According to PBE, Co7GeSi (P3m1) (at 3 GPa) has a (V − V0)/V0 of -1.450 %.
At the PBEsol level, HfZrO4 (R-3m) (at 8 GPa) shows a (V − V0)/V0 of -2.846 %.
At the PBEsol level, CaSc2Sn2 (P4mm) (P = 4 GPa) shows a (V − V0)/V0 of -10.54 %.
According to LDA, HfN2VW2 (P4mm) (P = 4 GPa) has a (V − V0)/V0 of -1.201 %.